DFT results

alpha-Al2O3 in R-3c, Ca on Al's site next to Mg on Al's site, charge -1, spin 1/2, about C1 symmetry, nucleus: Al with 6 O at 1.85 to 1.98 Å, 2.8 Å from the atom with the most spin / r2SCAN on HSE06 geometries / ²⁷Al nuclear quadrupole coupling constant (NQCC): -2.14 MHz / integrated spin magnetization in the atom's Voronoi volume: -0.004 electrons
oxygen vacancy with 2 incorporated hydrogen atoms near the interface of amorphous La2O3 on amorphous HfO2, 0.5 Å from interface 1 on the amorphous HfO2 side / HSE06 (remark: one site in one model) / net spin moment of the cell at charge -1: 1 μ_B / Hirshfeld spin moment of the La atom carrying the most spin, charge state -1: 0.22 μ_B